First-principles data

crystal & space group & system & method & remark & result \\
\hline
Zr5TiZn4 & P4/mmm & (100) surface, ending in TiZn4 over 5 Zr and, on the other side, ending in 5 Zr over TiZn4 & r2SCAN & - & mean surface energy 1.87 J/m²; mean tensile surface stress averaged over directions 2.5 N/m \\
InNi$_2$La & Pmma & Va$_{In}^{0}$, In-rich & r2SCAN & - & unrelaxed formation energy 2.05 eV; change of net moment 0.0 μB \\
MgK$_2$H$_4$ & I4/mmm & Va$_{H}$, site 4e at 0 0 0.15 & HSE06 & - & transition level above valence band (+1/0) 2.77 eV; transition level below conduction band (+1/0) 1.74 eV; transition level above valence band (0/-1) 4.09 eV; transition level below conduction band (0/-1) 0.42 eV \\
WMg$_3$O$_6$(01$\bar{1}$2) slab & R$\bar{3}$ & MgO$_2$ termination above Mg, from the bulk band edges & HSE06 & - & electron affinity 2.21 eV \\
SnRh$_2$MgO$_6$(10$\bar{1}$1) slab & R3 & half a plane of O termination above Mg, O and O and, on the other side, half a plane of O termination above Rh, O, O and Sn & r2SCAN & - & mean surface energy 2.19 J/m²; mean tensile surface stress averaged over directions -0.7 N/m \\
4H-SiC & - & Sn$_{C}$, site 2b at 1/3 2/3 0.44 & DD-RSH-CAM & - & emission width at 300 K (electron capture at charge +1) 0.44 eV \\
Al$_8$Fe$_4$Ho & I4/mmm & Al/Fe site exchange, charge: 0 & r2SCAN & - & energy to exchange two nearby atoms 0.69 eV \\
alpha-LaS2 & P21/c & (100) surface, ending in S over La & r2SCAN & - & outer atoms move out from slab middle (S) 0.05 Å \\
Fe7C3 & Pnma & dilute Sb solute & r2SCAN & it replaces C; with a chemical potential of 0.0 eV for the replaced atom & heat of solution from its element 3.24 eV \\
PtBr$_2$ & P2$_1$/c & - & r2SCAN+rVV10 & - & layer electron affinity 4.28 eV; layer thickness between outermost nuclei 5.58 Å; layer spacing in the crystal 5.89 Å; shortest contact between layers 3.50 Å \\
monoclinic Bi$_2$Te$_4$O$_{11}$ & - & Va$_{Bi}$, site 4e at 0.14 0.12 0.08 & r2SCAN with HSE06 band edges & - & transition level above valence band (+2/+1) 0.87 eV; transition level below conduction band (+2/+1) 3.20 eV; transition level above valence band (+1/-1) 1.19 eV; transition level below conduction band (+1/-1) 2.88 eV; transition level above valence band (-1/-3) 1.41 eV; transition level below conduction band (-1/-3) 2.66 eV \\
Na$_3$AsS$_3$ & P2$_1$3 & As$_{S}$, in the growth that favours it most & r2SCAN with HSE06 band edges & - & formation energy with Fermi level at valence band top (charge +3) -0.28 eV; formation energy with Fermi level at valence band top (charge +2) -0.23 eV; formation energy with Fermi level at valence band top (charge +1) 0.23 eV; formation energy with Fermi level at valence band top (charge 0) 1.54 eV; formation energy with Fermi level at valence band top (charge -1) 3.14 eV \\